formula & case & theory & remark & anharmonic wavenumber (Morse estimate) [cm-1] \\
\hline
α-cristobalite SiO2(101) with 4.9 single silanols per nm² & band of the O-H stretch of weakly hydrogen-bonded OH bonded to Si (the higher in wavenumber of 2 such; 2 modes per cell) at the reacting site before the step O-H* + Hf(NEt2)4 → O-Hf(NEt2)3* + HNEt2, 1.6 nm² cell & r2SCAN+rVV10 & such values missed their lab check in r2SCAN+rVV10; rough for a hydrogen-bonded group & 3582 \\